Calculated properties

SrNi2Si (No. 166) was studied in DFT (LDA), where its cell volume per atom equals 17 Å^3/atom.

SrCr2C2 (No. 139) was studied in optB88-vdW, where its cell volume per atom equals 14 Å^3/atom.

ZrTi2Se6 (No. 148) was studied in r²SCAN+D3(BJ)-ATM, where its cell volume per atom equals 23 Å^3/atom.

Within OFR2, ScZr3O (No. 221) is found to have a cell volume per atom of 19 Å^3/atom.